DFT results

a single Ti adatom on D022-Al3Ti(110) with Al termination (bulk-truncated surface, most stable termination) was studied in RPBE (remark: not checked against measurements; its lowest form is Ti on Al's site plus Al adatom; uses lower magnetic states in which it wasn't relaxed), where its E_f^eff at 300 °C (relative to stoichiometric bulk) equals 1.37 eV. An O atom (bonded to 1 In, 1 Ga and 2 Zn; 3.23 Å from the defect) at interstitial H (charge -1; as H on metal; nearest metals Zn at 1.8 Å, In at 2.0 Å, In at 2.4 Å, Ga at 2.7 Å and Ga at 2.7 Å) in a-InGaZnO4 (cooling rate 3 K/ps) was studied in DFT (r2SCAN) (remark: such values missed their lab check; a learned potential made the glass; usually not the lowest form at this charge), where its ¹⁷O QCC (C_Q) equals 3.49 MHz and its asymmetry parameter of the nuclear quadrupole interaction equals 0.53. The reaction Hf* + F* + HCl(g) → HfCl* + HF(g) at a top Hf atom (originally bonded to 5 F and 1 O) on amorphous HfO2 with 6.7 F per nm² (1.19 nm² cell) was studied in r²SCAN+rVV10 (remark: not checked against measurements; one patch of a glass that a learned potential made; the surface is metastable, as it has a lower form), where its reaction energy of ligand uptake equals 0.22 eV. an O vacancy near the interface of an amorphous HfO2 layer on a WS2 monolayer (interface 1, depth 6.1 Å into a-HfO2, 3 hafnium neighbors) was studied in TASK (remark: one site in one model; shallow levels aren't counted; includes a wider rearrangement of the stack; a lower structure may be missing), where its charge state of lowest formation energy for EF from Ev to Ec of monolayer WS2 equals 2 e. Within rev-vdW-DF2, the band of the Si-H stretch of SiH bonded to three Si (2 modes per cell) at the reacting site before the step SiH2Cl2(g) → SiHCl2* + H* (at two neighbouring top atoms (bare Si and bare Si)) on otherwise H-saturated Si(111) surface (cell area 1.2 nm²) is found to have an average length of the bonds undergoing the stretching vibration of 1.508 Å. gaseous Mo(CO)4(OH2) (name: aquatetracarbonylmolybdenum) was studied in PBE0-D3(BJ)//ωB97X-D3(BJ) (remark: not checked against measurements), where its IP_vert equals 7.78 eV, its AIE equals 7.49 eV, its VEA equals 0.88 eV, its adiabatic electron affinity equals 1.22 eV and its first VDE of the corresponding monoanion equals 1.64 eV. An O atom (bonded to 2 In and 2 Zn; 3.91 Å from the defect) at interstitial H (charge -1; as a hydroxyl; nearest metals Zn at 2.4 Å, Zn at 2.5 Å, Zn at 2.6 Å, Zn at 2.6 Å and Zn at 2.7 Å) in amorphous In-Zn oxide (In:Zn = 1:3) was studied in HSE06 on r²SCAN geometries (remark: such values missed their lab check; a learned potential made the glass; it may ionize in a larger cell; metals trap two of the electrons, and in HSE06 such forms are almost never as stable as charge +1), where its ¹⁷O QCC (C_Q) equals -1.99 MHz. the reaction N2* → 2 N* on Si-terminated CoSi2(111) precovered with 16.1 Si per nm² (surface cell area 1.12 nm²) was studied in r²SCAN+rVV10//rev-vdW-DF2 (remark: not checked against measurements; the surface itself rearranges; the products may have a lower form, or attract), where its ΔE_rxn (species adsorbed separately) equals 0.46 eV. Within r²SCAN-D4/SMD//B3LYP-D4, the Si(NH2)3-NHSiH3 + H2SO4 reaction in water (Si–N bond breaking, silicon nitride cluster model) (3 more waters included explicitly, 1 mol dm⁻³ etchant with its components already associated, proceeds associatively) (remark: this method missed its lab check; in ωB97M-V/SMD it lies below a neighboring minimum, so is no barrier from that side) is found to have a Gibbs free energy of the second transition state (H transfer) relative to the separated reactants at 25 °C of -60.4 kJ mol⁻¹, a Gibbs energy change from the isolated reactants to the fifth transition state (H transfer) at 25 °C of -91.6 kJ mol⁻¹ and a Gibbs energy of the sixth transition state relative to the separated reactants (H transfer, 25 °C) of -86.4 kJ/mol. The reaction Ir(hfac)2* + Hhfac(g) → Ir(hfac)3* + 0.5 H2(g) at the added Ir atom (originally bonded to 3 Ir) on Ir(111) with an adatom (1.59 nm² surface cell) was studied in r²SCAN+rVV10 (remark: not checked against measurements), where its reaction energy of ligand uptake equals -0.77 eV. substitutional Ta on the Ni site at the Σ3 (112)[1-10] symmetric tilt grain boundary of CsCl-type NiAl (areal solute density 1/0.80 nm⁻²) was studied in RPBE (remark: not checked against measurements), where its solute binding energy at the most stable site relative to a substitutional site in bulk NiAl, negative if bound equals -0.82 eV. Within r²SCAN + T-matrix and Boltzmann transport, a substitutional W dopant in carbon in Fd-3m (charge state +1, 1 unpaired electron, free-carrier scattering neglected, defect concentration 1 × 10²⁰ cm⁻³) (remark: this method missed its lab check on dopants that give free carriers; leaves out scattering by the defect's spin or reorientation; rough, as its electronic state depends on the k-points; the force constants are rough) is found to have a κL at 200 K of 342 W m⁻¹ K⁻¹, a κL at 400 K of 327 W m⁻¹ K⁻¹ and a κL at 600 K of 322 W m⁻¹ K⁻¹. Within LC-ωPBE-D3(BJ)/SMD//B3LYP-D4, the aqueous cleavage of the Si-Si bond of Si(SiH3)(PH2)(OH)-SiH3 (a cluster model of silicon with phosphorus) by water (associative pathway in pure water, 3 extra explicit H2O) (remark: this method missed its lab check) is found to have a Gibbs free energy of the reactant complex relative to the separated reactants at 25 °C of 13.8 kJ mol⁻¹, a ΔG(separated reactants → intermediate adduct) at 25 °C of 100.3 kJ mol⁻¹, a relative Gibbs energy of TS2 at 25 °C (Si-Si bond cleavage and 2 H transfers, separated reactants = 0) of 121.5 kJ mol⁻¹ and a relative Gibbs energy of the post-reaction complex (25 °C, separated reactants as zero) of -68.4 kJ mol⁻¹. Within rev-vdW-DF2, the splitting of surface-bound MoF into adsorbed molybdenum and fluorine atoms on Mo(111) (remark: this method puts whole depositions too far uphill) is found to have a ΔE_rxn (species adsorbed separately) of 0.30 eV. gaseous SiH3(GeH3) was studied in PBE0-D3(BJ), where its total dipole moment equals 0.09 D, its energy of the highest-lying occupied molecular orbital equals -8.28 eV, its calculated HOMO–LUMO gap equals 7.96 eV, its zero-point energy (ZPE) equals 124.5 kJ mol⁻¹, its absolute entropy at 298 K (standard state) equals 292 J/(mol K) and its calculated harmonic wavenumber of the strongest IR absorption band equals 784 cm-1. Co_i in amorphous InGaZnO4 (defect charge +2, EF at mid-gap, mean over cells (lowest-energy site in each)) was studied in HSE06 on r²SCAN geometries (remark: not checked against measurements; a learned potential made the glass), where its formation energy with μ_Co set to the energy of an isolated Co atom equals -6.33 eV. Within DFT-PBEsol, anatase-phase TiO2 with 2 In substituted for Ti and 2 Li inserted interstitially in a cell of 8 formula units (stress-free P1 cell, most stable atomic arrangement found, axes from the ideal anatase lattice (a ≤ b), evaluated for a single domain at 0 K with strain clamped) (remark: the same calculation in r2SCAN+rVV10 missed its lab check) is found to have a Tr(ε_static)/3 of 27.9, a total (electronic + ionic) dielectric constant along a of 39.0, a zero-frequency dielectric constant for E ∥ b of 23.7 and a static dielectric constant along c of 20.9. Ti3Rh2In3 in P-62m was studied in r²SCAN + Boltzmann transport with electron-phonon scattering (remark: this method missed its lab check on Hall coefficients for a constant mean free path; so anisotropic that a polycrystal's value can lie far from the mean; may not be converged), where its normal Hall coefficient at 295 K (low field along a, negative for n-type conduction) equals 2.53 ×10⁻¹⁰ m³/C, its low-field ordinary RH (295 K, H ∥ c) equals -5.95 ×10⁻¹⁰ m³/C and its ordinary ⟨RH⟩ (295 K, B → 0, orientation average) equals -0.295 ×10⁻¹⁰ m³/C. Within LC-ωPBE-D3(BJ)/SMD//B3LYP-D4, the aqueous cleavage of the Si-O bond of Si(OH)2-O in the ring Si(OH)2O(SiH2O)4 (a cluster model of SiO2) by acid hydrolysis with H3O⁺ (3 further explicit waters, etchant at 1 mol/L, associative path) (remark: this method missed its lab check; probably too high, as the hydronium must stay beside the bond) is found to have a relative Gibbs energy of the post-reaction complex (25 °C, separated reactants as zero) of 53.8 kJ mol⁻¹. Within r²SCAN+rVV10, (0001)-oriented wurtzite Al0.75Y0.25N between short-circuited silicon-terminated NiSi2(111) electrodes (8 cation planes thick, ordered alloy with zigzag chains of the rarer cation, fluorite-type NiSi2 strained to fit the film, abrupt single-domain model) (remark: not checked against measurements) is found to have a zero-field out-of-plane polarisation of the structure at the film centre, referenced to the layered hexagonal structure of 112.5 μC/cm², an electric displacement at the centre of the film of 111.6 μC/cm², an εzz at the film center (relative to bulk at the same in-plane lattice) of -0.4 % and a mean out-of-plane polar shift between the cation and anion sublattices in the bulk of 0.57 Å. AlEt3 adsorbed on hydroxylated rutile SnO2(110), with 4.7 terminal OH and 4.7 bridging OH per nm² (undissociated, 0.78 molecules/nm²) was studied in r²SCAN+rVV10 (remark: the gap nearly closes, so it's sensitive to the cell and method; at best metastable, as a reacted form is lower in r2SCAN+rVV10), where its adsorption-induced deformation energy of the surface equals 0.44 eV, its deformation energy of the adsorbate equals 0.44 eV, its ΔE_int of the deformed adsorbate and slab equals -2.38 eV and its Ec^nl contribution to E_ads equals -0.51 eV. Within r²SCAN+rVV10//rev-vdW-DF2, the reaction Ni(dmap)2(g) + 4 SiH2I2(g) → NiSi2(s) + 2 CH3N(CH3)CH2C(CH3)O(g) + 2 SiI4(g) + 5 H2(g) (dmap: 1-dimethylamino-2-propoxide) (remark: this method missed its lab check, putting depositions too far uphill) is found to have a reaction energy without zero-point or thermal corrections of 0.07 eV, a ΔG at 200 °C with each gas at 1 bar of -2.88 eV, a ΔG at 300 °C with each gas at 1 bar of -3.40 eV and a ΔG at 400 °C with each gas at 1 bar of -3.93 eV. the Li + Ti system (two neutral atoms in free space) (spin treatment: unrestricted, state: lowest found) was studied in scalar-relativistic r²SCAN, where its 2M_S at R = 2.2 Å equals 3. Within TASK, In on Si's site near the interface of HfO2/SiO2 on Si0.75Ge0.25(001) strained to Si (interface 1 (upper (001) face of Si0.75Ge0.25 under SiO2), 3.0 Å into Si0.75Ge0.25) (remark: one site in one model; shallow levels aren't counted) is found to have a lowest-energy charge state with the Fermi level at the Si0.75Ge0.25 valence band edge of 0.00 e and an equilibrium charge state with EF at the conduction band edge of Si0.75Ge0.25 of -1 e. Within rev-vdW-DF2, the elementary step SiHCl2* → SiCl2* + H* on the Si-terminated (011) surface of MnP-type RhSi (axes b < a < c) is found to have a d(Si–H) at the transition state for the bond being cleaved of 2.40 Å, an imaginary frequency of the transition state (magnitude, rigid slab) of 375 cm-1, a net atomic Bader charges summed over the adsorbate in the transition state of 0.20 e and a ΔE_ZPE‡ for the forward reaction of -0.07 eV. Within r²SCAN ΔSCF, the complex formed by Ga replacing In and N replacing O in bixbyite indium(III) oxide in Ia-3 (charge -1, on the In site with 6 O at 2.18 Å, atom: N with 1 Ga at 1.98 Å and 3 In at 2.11 to 2.17 Å, part of the defect) (remark: such values missed their lab check) is found to have a ΔEB(N 1s) relative to N_O (q = -1) of 0.02 eV, an initial-state contribution to the N 1s core-level shift relative to substitutional N on the O site in charge state -1 of -0.01 eV and a N 1s XPS shift due to final-state effects (referenced to nitrogen substituting for oxygen in the -1 charge state) of 0.03 eV. Within DFT (r2SCAN), La on Mo's site in a stack of amorphous Al2O3 between Mo(110) electrodes (0.8 Å from the electrode's outer plane at interface 1, at a site bonded to 3 Al + 10 Mo, 8.9×10¹³ per cm²) (remark: one site in one model; includes a wider rearrangement of the stack; not checked against measurements) is found to have a formation energy at the electrode's Fermi level (against double hcp La and bcc Mo) of 0.42 eV. the gas-phase dissociative ionization e⁻ + BMe2(AsH3) → BMe(AsH3)⁺ + CH3 + 2 e⁻ was studied in B2GP-PLYP-D3(BJ)//ωB97X-D3(BJ) (remark: not checked against measurements; the neutral has a lower form), where its thermochemical onset at 0 K equals 9.97 eV. Within HSE06 on r²SCAN geometries, a Zn atom (bonded to 4 O; 3.54 Å from the defect) at interstitial H (charge -1; as H on metal; nearest metals In at 1.8 Å, Ga at 2.2 Å, Zn at 2.3 Å, In at 3.1 Å and In at 3.3 Å) in amorphous In-Ga-Zn oxide (In:Ga:Zn = 3:1:2) (remark: such values missed their lab check; a learned potential made the glass; usually not the lowest form at this charge) is found to have a ⁶⁷Zn quadrupole coupling C_Q (eQV_zz/h) of -19.6 MHz. Within RPBE//r²SCAN+rVV10, the etch step (*N)2(*NH)SiF + HF(g) → (*N)2SiF2···*NH2 (HF adding across the Si-N back bond (to *NH)) on (0001)-oriented β-Si3N4 covered by OH and NH species at respective areal densities of 6.0 and 6.0 per nm² (1.50 nm² surface cell) (remark: r2SCAN+rVV10 missed its lab check on barriers; the surface is metastable, as it has a lower form) is found to have a forward barrier from the adsorbed state of 1.35 eV, a ΔE‡ measured from the separated reactants of 1.27 eV and a backward barrier of 0.38 eV. a slab model of the orthorhombic Pca21 ZrO2 (100) surface (free-standing, 6 cation layers) (polar axis ∥ c, double-sided H2O adsorption at 3 per 26 Å² per face) was studied in LDA on r²SCAN+rVV10 geometries (remark: not checked against measurements; some molecules are loosely bound and turn easily; sensitive to the arrangement of H), where its absolute electrostatic potential energy difference between the vacuum regions on either side of the slab equals 0.04 eV. the K + Zn system (two neutral atoms in free space) (lowest state found, classical two-body scattering using the repulsive portion of V(R), COM collision energy) was studied in scalar-relativistic PBE0 (remark: not checked against measurements), where its transport cross section at 100 eV equals 3.46 Å², its transport cross section at 300 eV equals 1.98 Å², its transport cross section at 1000 eV equals 1.02 Å² and its transport cross section at 3000 eV equals 0.504 Å².